First-principles data

| Compound | Case | Method | Remark | Energetically favored charge state with EF at the VBM of germanium [e] | Defect charge state with the Fermi level at the Ge conduction band edge [e] |
|---|---|---|---|---|---|
| regular Ge-Ge bond with added 2 H near the interface of nitrided GeO2 on Ge(001) | 1.1 Å from interface 2 on the Ge side | HISS | one site in one model; shallow levels aren't counted; the passivant doesn't stay bonded at the defect; its depth differs with its charge | 2 | 0.00 |